First-principles data

Task: estimate the LDA result for ordered Na$_{0.5}$Li$_{1.5}$S in Fd$\bar{3}$m.
Answer: theoretical lowest direct band-gap energy E$_{dir}$ 3.191 eV